compound  symmetry  case  method  remark  result
AgNaSn2Cl6  R3  -  PBEsol  without LO-TO splitting  maximum zone-center phonon frequency (no LO-TO splitting) 237 cm-1
SrSc2O4  Ama2  +0.5% biaxial strain in the (010) plane  HSE06+BSE  -  n_BSE(589 nm) 1.949
CaTeF6  C2/m  -  r2SCAN  -  ΔHf -2.88 eV/atom
Ta2CB  P-3m1  keeping the Ta2CN lattice  PBEsol  -  average DOS within approximately ±0.2 eV of the Fermi level 0.737 states/eV per atom
CuInSb  P4/nmm  -  PBEsol  -  average DOS within approximately ±0.2 eV of the Fermi level 0.405 states/eV per atom; GH 16.80 GPa; Young's modulus E in the Hill approximation 46.84 GPa; elastic stiffness constant C11 95.03 GPa; elastic stiffness constant C12 80.24 GPa; elastic stiffness constant C13 48.32 GPa
RbBaHgAs  F-43m  -  r2SCAN  -  ΔHf -0.73 eV/atom
NaAg3ZrSe4  P-43m  (111) biaxial strain, ε = -2%  M08-HX  -  calculated lowest direct band-gap energy E_dir 4.930 eV
TaPt  P4/nmm  -  PBEsol+SOC  -  average DOS within approximately ±0.2 eV of the Fermi level 0.475 states/eV per atom; average band velocity magnitude at EF 5.470 10⁵ m/s
TiSnS4  P3m1  (0001) biaxial strain, ε = -2%  HSE06+D3(BJ)  -  calculated lowest direct band-gap energy E_dir 1.315 eV
Ir4NiAu  P4/mmm  -  PBEsol  -  calculated electronic band gap 0.00 eV
KNa2VO4  I-42m  -  HSE06  -  minimum optical phonon frequency ω_min at the Γ point (imaginary modes negative) 97.14 cm-1
HfNb2Al  P4/mmm  -  r2SCAN+SOC  -  ΔHf -0.13 eV/atom